Calculated properties

Within revPBE+D3, aluminum antimonide(1 1 0) (8.7 Å film) (remark: doubtful: it includes the strain energy of another functional's geometry) is found to have a surface energy per unit area of 0.73 J/m².
rhombohedral TiCrC$_2$(11$\bar{2}$0) (R$\bar{3}$m, No. 166) (4.4 Å film) was studied in PBEsol, where its surface energy per unit area equals 3.26 J/m².
Within LDA, a neutral Na-site vacancy (V$_{\mathrm{Na}}$) in rock-salt sodium fluoride (32-atom cell, F-rich) (remark: doubtful: it includes the strain energy of another functional's geometry) is found to have a formation energy of 0.86 eV.
orthorhombic Zn$_2$CdS$_3$ (Cmc2$_1$, No. 36) was studied in SevenNet-l3i5 (machine-learned potential), where its formation enthalpy equals -0.75 eV per atom.
orthorhombic Fe$_2$PtPd(1 1 0) (Pmmm, No. 47) (4.3 Å film) was studied in PBE, where its density of states N(E) averaged over approximately E$_F$ ± 0.2 eV equals 0.909 states/eV per atom, its near-E$_F$ spin polarization equals -56.72 % and its maximum local spin moment equals 3.002 μ_B.
Within rVV10, a F-on-O substitution (F$_{\mathrm{O}}$) (2-fold site) in alpha-Sr$_3$P$_2$O$_8$ (R$\bar{3}$m, No. 166) (12.5% F) (remark: doubtful) is found to have a theoretical max. energy gap near E$_F$ of 1.773 eV.
Within revPBE, the (001) surface of tetragonal WSi2 (I4/mmm) (11.7 Å film) (remark: doubtful: it includes the strain energy of another functional's geometry) is found to have a surface energy per unit area of 2.42 J/m².
Within r²SCAN+D3(BJ), monoclinic MoSSe (Cm, No. 8) is found to have a reciprocal of the direction-averaged inverse hole effective mass of 0.830 mₑ.
trigonal GaAl$_2$Sb$_3$ (P3m1, No. 156) was studied in PBE, where its cell volume per atom equals 30.2 Å^3/atom.
Within PBEsol, orthorhombic Ni$_2$InSb(1 0 0) (Pmn2$_1$, No. 31) (5.7 Å film) is found to have a surface energy per unit area of 1.29 J/m².
Within LDA, the (111) surface of RuAg2 (Fm-3m) (10.8 Å film) is found to have a total DOS at the Fermi energy of 0.796 states/eV per atom, a near-E$_F$ spin polarization of -51.95 % and a maximum local spin moment of 1.602 μ_B.
A neutral Ga-site vacancy (V$_{\mathrm{Ga}}$) in cubic GaB$_3$P$_4$ (P$\bar{4}$3m, No. 215) (32-atom cell) was studied in GFN1-xTB (tight binding), where its theoretical max. energy gap near E$_F$ equals 0.335 eV and its theoretical HOMO-LUMO gap equals 0.000 eV.
Within PBE, orthorhombic PdNiGe$_2$(0 1 0) (Pmn2$_1$, No. 31) (11.2 Å film) is found to have a vacuum work function of 4.52 eV.
matlockite-type BaFI(1 0 0) (P4/nmm, No. 129) (6.9 Å film) was studied in PBE, where its surface energy per unit area equals 0.39 J/m².
Within PBEsol, Co4SiGe3 (Im-3m) is found to have a cell volume per atom of 11.6 Å^3/atom.
Within PBE0@PBE, a sheet of HfZrPtS6 is found to have a CBM depth below vacuum of 4.34 eV.
Within PET-OMat-S (machine-learned potential), Pb3C2Ge (P3m1) is found to have a cell volume per atom of 23.5 Å^3/atom.
Within r2SCAN, antifluorite potassium selenide is found to have a bulk modulus B of 18 GPa.
Within PET-OMat-S+D3(BJ) (machine-learned potential), a Hg-on-Au substitution (Hg$_{\mathrm{Au}}$) in cubic rubidium auride (Pm$\bar{3}$m, No. 221) (1 in 16) is found to have an energy of substitution of -0.12 eV.
A two-dimensional structure of monoclinic WMoS$_2$Se$_2$ (Cm, No. 8) (3 layers) was studied in PBE+D3(BJ) (remark: doubtful), where its CBM depth below vacuum equals 3.50 eV.
Within PBE, Nb substituting for Hf in HfZrSi2O8 (I-4m2) (1 in 4) (remark: doubtful) is found to have an energy of substitution of 3.85 eV.
Within HSE06@PBE, beta-silicon carbide(1 1 0) (10.8 Å film, hydrogen-capped) is found to have an ionization potential of 5.69 eV.
A two-dimensional structure of monoclinic Sn$_2$PtS$_3$Se$_3$ (Cm, No. 8) (2 layers) was studied in rVV10, where its reciprocal of the direction-averaged inverse hole effective mass equals 0.433 mₑ.
Within r2SCAN, Ag2As2S3Te2Se (Cm) (remark: doubtful: it includes the strain energy of another functional's geometry) is found to have a formation enthalpy of 0.01 eV per atom.
Within PBEsol, TaNbP2 (Imm2) is found to have a theoretical HOMO-LUMO gap of 0.000 eV.
trigonal SnSi$_3$C$_2$Ge$_2$ (P3m1, No. 156) was studied in GFN1-xTB (tight binding), where its density of states N(E) averaged over approximately E$_F$ ± 0.4 eV equals 0.129 states/eV per atom.
Within PBE, orthorhombic WMo(0 0 1) (Imma, No. 74) (17.8 Å film) is found to have a vacuum work function of 4.68 eV.
Within PBE0@PBE, trigonal Mg$_2$Zn$_2$S$_3$Se(11$\bar{2}$0) (P3m1, No. 156) (9.8 Å film) is found to have a theoretical electronic band gap of 4.30 eV.
A two-dimensional structure of 2H-lead(II) iodide (P$\bar{3}$m1, No. 164) (2 layers) was studied in r²SCAN+D3(BJ), where its CBM depth below vacuum equals 3.74 eV.
Within GW (G0W0 from PBEsol), cubic Al$_4$SbAs$_3$ (P$\bar{4}$3m, No. 215) is found to have a theoretical electronic band gap of 1.20 eV.
An Al-on-Fe substitution (Al$_{\mathrm{Fe}}$) in L10 NiFe (P4/mmm, No. 123) (1 in 16) was studied in PBEsol, where its a-axis length equals 2.479 Å, its cell length c equals 3.525 Å, its mean dopant–neighbour distance over the 12 closest atoms equals 2.505 Å and its volumetric strain based on volume per atom equals 0.551 %.
Within r2SCAN, SrZrO2 (R3m) (remark: without LO-TO splitting) is found to have a highest phonon wavenumber at q = 0 (without LO–TO splitting) of 534 cm-1.